DFT results

## ordered La2Zn0.5Cd0.5As4 in I-42m, #121
DFT (r2SCAN) results
remark: doubtful: the cell and its end members may not have kept one structure
energy of mixing ΔE_mix (reference states: La2ZnAs4 and La2CdAs4, both in space group P-4m2): 9.347 meV/atom